Simulation summary

rev-vdW-DF2 gives an adatom of W on free-standing monolayer WSe2 (2H) under 2% biaxial compression a favored charge state with the Fermi energy at the gap centre of 0.00 e.